Task: estimate the r²SCAN result for dichromium boride in #140.
Answer: calculated band gap 0.00 eV
In experiments on it, the band gap is 0 eV (tetragonal, metallic, no gap).